1. wurtzite Al0.67Sc0.33N with B on 4.17% of the cation sites, stress-free, one quasi-random Al30Sc16B2N48 cell: r2SCAN+rVV10 mean Born effective charge of N (perpendicular to c) -2.76 e, mean Born effective charge of N (along c) -2.96 e
2. amorphous oxide with a metal composition of In:Ga:Zn = 5:1:6, Ga atom (bonded to 4 O; 3.50 Å from the defect) at an O vacancy holding two H (charge 0; as two H on metals; the missing O was bonded to 3 In; nearest metals In at 2.0 Å, In at 2.4 Å, In at 2.5 Å, In at 2.6 Å and In at 3.1 Å): LAK on r2SCAN geometries (remark: such values missed their lab check; a learned potential made the glass; includes a lasting rearrangement of the glass) quadrupole coupling C_Q of ⁷¹Ga 18.3 MHz
3. clean Ru(0001), band of the symmetric Ru-N stretch of NH2 bonded to two Ru (mixed with the skeletal bend at Ru bonded to N and 9 Ru; one mode per cell) at the reacting site after the step NH3 → NH2* + H* (NH3 dissociates at a bond to H), in-plane cell area of 1.0 nm²: rev-vdW-DF2 (remark: the product may have lower forms) mean length of the stretching bonds 2.106 Å
4. reaction Co(CO)* → Co* + CO* on Si-terminated CoSi2(111) precovered with 2.7 Co per nm², in-plane cell area 1.12 nm²: optB88-vdW//rev-vdW-DF2 (remark: the same calculation in rev-vdW-DF2 missed its lab check on clean surfaces' barriers; the program warned about an electronic state; only an estimate, as no saddle converged) reverse activation barrier from the separately adsorbed products 1.20 eV